Simulation summary

Calculations on Ba2AuZn4Ga3 intermetallic (space group P-4m2) with r2SCAN meta-GGA yield an ω_p of 4.38 eV, a v_F,rms of 6.46 ×10⁵ m/s, an electrical resistivity times electron MFP of 17.7 ×10⁻¹⁶ Ω m², a smallest principal plasma frequency of 3.17 eV, a highest plasma frequency ω_p in any direction of 4.87 eV and a best-axis ρλ of 14.2 ×10⁻¹⁶ Ω m². With r2SCAN meta-GGA, we obtain for Ti3Nb3Sn2 intermetallic (space group Pmm2) an ω_p of 2.91 eV, a v_F,rms of 2.26 ×10⁵ m/s, an electrical resistivity times electron MFP of 15.0 ×10⁻¹⁶ Ω m², a smallest principal plasma frequency of 2.89 eV, a highest plasma frequency ω_p in any direction of 2.95 eV and a best-axis ρλ of 14.3 ×10⁻¹⁶ Ω m². Calculations on V5Cr intermetallic (space group Cmmm) with r2SCAN meta-GGA yield an ω_p of 6.14 eV, a v_F,rms of 3.80 ×10⁵ m/s, an electrical resistivity times electron MFP of 5.35 ×10⁻¹⁶ Ω m², a smallest principal plasma frequency of 5.41 eV, a highest plasma frequency ω_p in any direction of 6.76 eV and a best-axis ρλ of 4.42 ×10⁻¹⁶ Ω m². With r2SCAN meta-GGA, we obtain for V6Mo5Pt intermetallic (space group Immm) an ω_p of 4.54 eV, a v_F,rms of 4.84 ×10⁵ m/s, an electrical resistivity times electron MFP of 12.4 ×10⁻¹⁶ Ω m², a smallest principal plasma frequency of 4.37 eV, a highest plasma frequency ω_p in any direction of 4.85 eV and a best-axis ρλ of 11.3 ×10⁻¹⁶ Ω m². Calculations on Sc3Mg2Zr3 intermetallic (space group Immm) with r2SCAN meta-GGA yield an ω_p of 1.86 eV, a v_F,rms of 2.43 ×10⁵ m/s, an electrical resistivity times electron MFP of 38.6 ×10⁻¹⁶ Ω m², a smallest principal plasma frequency of 1.40 eV, a highest plasma frequency ω_p in any direction of 2.18 eV and a best-axis ρλ of 29.2 ×10⁻¹⁶ Ω m². Calculations on Pd12InSn3 intermetallic (space group P4/mmm) with r2SCAN meta-GGA yield an ω_p of 3.18 eV, a v_F,rms of 3.44 ×10⁵ m/s, an electrical resistivity times electron MFP of 19.6 ×10⁻¹⁶ Ω m², a smallest principal plasma frequency of 2.74 eV, a highest plasma frequency ω_p in any direction of 3.38 eV and a best-axis ρλ of 18.1 ×10⁻¹⁶ Ω m². Calculations on IrSn2 intermetallic (space group Fm-3m) with r2SCAN meta-GGA yield an ω_p of 6.03 eV, a v_F,rms of 8.64 ×10⁵ m/s and an electrical resistivity times electron MFP of 12.1 ×10⁻¹⁶ Ω m². Calculations on Sc2Mo4Al3C3 (scandium molybdenum aluminum carbide) (space group Cmcm) with r2SCAN meta-GGA yield an ω_p of 2.09 eV, a v_F,rms of 1.99 ×10⁵ m/s, an electrical resistivity times electron MFP of 24.9 ×10⁻¹⁶ Ω m², a smallest principal plasma frequency of 1.80 eV, a highest plasma frequency ω_p in any direction of 2.49 eV and a best-axis ρλ of 19.7 ×10⁻¹⁶ Ω m².